{"compound": "CaAuMnSi2 (calcium gold manganese silicide)", "space_group": "I-4m2", "method": "N12", "lowest zone-centre optic mode frequency (negative when imaginary) [cm-1]": 126.5}
{"compound": "intermetallic Y2IrIn", "space_group": "P4/mmm", "method": "BEEF-vdW", "remark": "doubtful", "mean Fermi speed [10⁵ m/s]": 3.491}
{"compound": "InVO4 (indium vanadium oxide)", "space_group": "I4_1/a", "method": "r2SCAN", "highest Gamma-point phonon wavenumber of the calculated cell [cm-1]": 832.8}
{"compound": "Sn2SeS3", "space_group": "R-3m", "system": "+2.4% biaxial strain in the (0001) plane", "method": "SCAN+rVV10", "V/N [Å^3/atom]": 25.0}
{"compound": "wurtzite BeO", "space_group": "P63mc", "system": "+1.8% shear strain between [0001] and [1-100]", "method": "PET-OMAD-S (machine-learned potential)", "lattice thermal conductivity at 300 K, averaged over x, y and z [W/(m K)]": 321.2, "300 K lattice thermal conductivity (LTC) transverse to the c axis [W/(m K)]": 321.3, "κL along the c axis at 300 K [W/(m K)]": 320.9, "Tr(κL)/3 at 300 K with zero isotopic mass variance [W/(m K)]": 327.3, "observed": "unstrained BeO (P63mc): thermal conductivity = 272 W/(m K) (300 K, 99.5% BeO), thermal conductivity = 209 W/(m K) (311 K); unstrained BeO (bromellite, P63mc): thermal conductivity = 370 W/(m K) (in the basal plane)"}
{"compound": "intermetallic RhAl3", "space_group": "P6_3/mmc", "system": "on the lattice of CoAl3", "method": "MS-B86bl", "average DOS within approximately ±0.2 eV of the Fermi level [states/eV per atom]": 0.197}
{"compound": "intermetallic VFe2", "space_group": "I4/mmm", "method": "MACE-MPA-0 (machine-learned potential)", "Hill-averaged shear modulus GH [GPa]": 75.58, "VRH-averaged elastic modulus E [GPa]": 197.5, "C11 [GPa]": 229.0, "C12 [GPa]": 138.5, "C13 [GPa]": 133.1, "C33 [GPa]": 269.7}
{"compound": "intermetallic Ca2AgCd", "space_group": "Fm-3m", "method": "LDA", "average DOS within approximately ±0.2 eV of the Fermi level [states/eV per atom]": 0.830, "mean Fermi speed [10⁵ m/s]": 5.519}